Calculated properties

millerite (NiS) (R3m), (11-20)-oriented surface, slab thickness = 9.4 Å
functional: MACE-MPA-0 (machine-learned potential)
surface energy: 0.5 J/m2

In2Ga2MgCdO8 (Cm)
functional: SCAN
theoretical band gap: 1.8 eV